Calculated properties

Q: What does harmonic transition-state theory on optB88-vdW//rev-vdW-DF2 give for the surface reaction SiBr4_ads → SiBr3_ads + Br_ads on single-crystal Mo(111) (remark: the same calculation in rev-vdW-DF2 missed its lab check on barriers; it probably has a faster way to split; no saddle, as the path falls straight to the products; a reactant or product has no intact minimum; further bonds break past the saddle)?
A: The log10 of the reverse rate coefficient in s⁻¹ per surface site at 300 °C, for unit coverages of the reacting species is -22.9.

Q: What does PBEsol on r2SCAN geometries give for Pd on Ti's site in TiSi2 in Cmcm (remark: not checked against measurements)?
A: The Pd impurity formation energy, referenced to bulk Pd and bulk Ti is 2.61 eV.

Q: What does PBEsol ΔSCF on r2SCAN+rVV10 geometries give for a Ga atom (in C4H10Ga; bonded to 2 C, and to 2 O of the surface) of reacted GaEt3 (split into C4H10Ga (on O) and C2H5 (on Zn)) on (0001) face of wurtzite-structure ZnO after hydroxylation, carrying 5.6 OH bridges per nm² (coverage 0.92 per nm²) (remark: not checked against measurements; the slab has an unscreened polarization field; other products may be lower)?
A: The Ga 2p3/2 XPS binding-energy shift referenced to Ga bonded to 3 C in gaseous Ga(C2H5)3 is -2.92 eV.

Task: estimate the harmonic transition-state theory on RPBE//rev-vdW-DF2 result for IrH(PF3)4* → Ir(PF3)4* + H* on Ir(111) precovered with 5.6 CO/nm² (1.61 nm² cell) (remark: an adsorbed state may be short-lived; the barrier may be too high, as the path starts above the reactants' lowest state; may be too fast, as any rise to the separated fragments isn't counted; the reactant is unbound in this method, so this means little).
Answer: log10(k_1/s⁻¹), forward step, T = 200 °C -17.8, log10(k_1/s⁻¹), forward step, T = 300 °C -12.5 and log10(k_1/s⁻¹), forward step, T = 400 °C -8.8

Task: estimate the DD-PBE0 on HSE06 geometries result for a substitutional tin impurity at the lanthanum site in A-lanthanum oxide (charge 0, spin 1/2, about C3v symmetry, nucleus: La with 7 O at 2.35 to 2.78 Å, 6.43 Å from the atom with the most spin) (remark: this charge is never the stable one; the isotropic part lacks core polarization).
Answer: A_iso(¹³⁹La) 8.42 MHz and ¹³⁹La dipolar hyperfine term A_dip (A∥ = A_iso + 2A_dip) 0.26 MHz

Task: estimate the HSE06 on r2SCAN geometries result for an In atom (bonded to 5 O; 3.19 Å from the defect) (the lower in coupling of 2 such) at interstitial H (charge +1; as a hydroxyl; nearest metals In at 2.5 Å, In at 2.6 Å, In at 2.7 Å, In at 2.8 Å and In at 3.2 Å) in a-In-Zn-O (cation ratio In:Zn = 5:1) (remark: such values missed their lab check, which had only other elements; a learned potential made the glass).
Answer: ¹¹⁵In quadrupole coupling C_Q (eQV_zz/h) 199 MHz

Q: What does r2SCAN+rVV10 give for the etch step *W + *OH + HF(g) → *W-F + H2O(g) (HF turning OH into H2O; once the site has reacted with 1 HF) on clean (001)-oriented slab of monoclinic WO3 (1.08 nm² cell) (remark: not checked against measurements)?
A: The ΔE_ads before reaction (negative if bound) is -0.92 eV, the ΔE_r from isolated reactants to desorbed products is 1.24 eV, the lowest reaction energy found among the sites, separated reactants to separated products is 0.04 eV and the ΔE_rxn (separated reactants → adsorbed products, before desorption) is -0.99 eV.

Q: What does harmonic transition-state theory on optB88-vdW//rev-vdW-DF2 give for dissociation of adsorbed Ru(dmbd)(CO)3 into adsorbed Ru(CH3C(CH)C(CH2)CH3)(CO)3 and adsorbed H on Ru(0001) carrying 3.8 preadsorbed CO per nm² (1.59 nm² cell, dmbd: 2,3-dimethylbutadiene) (remark: the same calculation in rev-vdW-DF2 missed its lab check on clean surfaces' barriers; a ligand is bound by another atom than usual; an adsorbed state may be short-lived; may be too fast, as any rise to the separated fragments isn't counted)?
A: The log10(k_1/s⁻¹), forward step, T = 200 °C is 10.1, the log10(k_1/s⁻¹), forward step, T = 300 °C is 10.6 and the log10(k_1/s⁻¹), forward step, T = 400 °C is 11.0.

Q: What does PBEsol on HSE06 geometries give for Cl on O's site next to Si on Al's site in α-Al2O3 in R-3c (charge +1, spin 1/2, about C1 symmetry, nucleus: Cl with 3 Al at 2.12 to 2.23 Å and 1 Si at 2.38 Å, part of the defect, 2.38 Å from the atom with the most spin) (remark: this charge is never the stable one)?
A: The ∫(ρ↑ − ρ↓) dV over the atom's Voronoi cell is 0.106 electrons.

Task: estimate the r2SCAN ΔSCF on r2SCAN+rVV10 geometries result for a C atom (in C5H5Mg; bonded to H, 2 C and Mg; one of 3 alike) of the adsorbed product of the step N-H* + MgCp2 → N-Mg(C5H5)* + CpH on AlN(10-10), with one NH2 on each top Al and one H on each top N (coverage 1.08 per nm²) (remark: its lab check passed, but had no case like this; the product may have lower forms).
Answer: C 1s binding energy (referenced to the vacuum level of the adsorbate-free surface, calibrated to one measured line) 288.51 eV

Task: estimate the r²SCAN result for P63mc 4H-SiC with 6.25% Pb occupancy of the Si sublattice (3.0×10²¹ cm⁻³) (periodic array of neutral dopants, site beside 4 C (hexagonal), at the undoped r2SCAN lattice, site symmetry 3m, no spin-orbit coupling) (remark: not checked against measurements; another form is close in energy, and other methods may prefer it).
Answer: number of free charge carriers in the host bands per impurity atom 0.00

Q: What does harmonic transition-state theory on RPBE//rev-vdW-DF2 give for the reaction SiBr2I* → SiBrI* + Br* on Si-terminated ZrSi2(021) (axes c < a < b) (remark: the saddle is mainly another motion than the bond's breaking)?
A: The log10(k_1/s⁻¹), forward step, T = 200 °C is 9.4, the log10(k_1/s⁻¹), forward step, T = 300 °C is 9.8, the log10(k_1/s⁻¹), forward step, T = 400 °C is 10.2 and the log10 of the reverse rate coefficient in s⁻¹ per surface site at 300 °C, for unit coverages of the reacting species is 1.8.

Q: What does r²SCAN give for a Ga atom (bonded to 4 O; 3.82 Å from the defect) at interstitial H (charge +1; as a hydroxyl; nearest metals Ga at 2.4 Å, Zn at 2.5 Å, Ga at 3.0 Å, Ga at 3.1 Å and Ga at 3.2 Å) in a-Ga-Zn-O (cation ratio Ga:Zn = 5:1) (remark: such values missed their lab check; a learned potential made the glass; the sign means little, as η is near 1)?
A: The ⁷¹Ga NMR quadrupolar coupling parameter C_Q is -16.7 MHz and the EFG tensor asymmetry is 0.99.

Task: estimate the r2SCAN on r2SCAN+rVV10 geometries result for a Xe atom (no bond to the surface) of reacted XeF2 (split into Xe (with no bond to the surface) and 2 × F (on Hf)) on aminated (001) surface of monoclinic HfO2 with 3.8 bridging NH2 and 3.8 bridging OH groups per nm² (coverage 0.95 per nm²) (remark: the surface is metastable, as it has a lower form; other products may be lower).
Answer: Bader effective charge of xenon in the ground state 0.01 e, atoms-in-molecules (AIM) charge on Xe with the core vacancy present and its charge counted 0.97 e and change in adsorbate Bader electron population from the ground state to the core-hole state (overestimates electron transfer) 0.09

Q: What does r2SCAN-D4//ωB97X-D3(BJ) give for the gas-phase ligand exchange WH2Cp2 + AlI3 → WHCp2I + AlHI2 (remark: not checked against measurements)?
A: The enthalpy change from reactants to products at 298 K is 58.9 kJ/mol.

Task: estimate the r2SCAN+rVV10 result for a shorted Hf0.5Zr0.5O2 FeCAP (Pca21 phase, (001) orientation) with RuAl(110) on both sides (8 cation planes thick, ordered alloy, CsCl-type RuAl strained to fit the film, abrupt single-domain model, polarization counted from cubic fluorite, with 1/2 O added and 1/2 H added for each outermost cation at its top interface, polarized toward the top interface, planes counted from the interface that the polarization points away from) (remark: not checked against measurements).
Answer: out-of-plane polar cation–anion displacement δ_z in cation plane 8 0.30 angstrom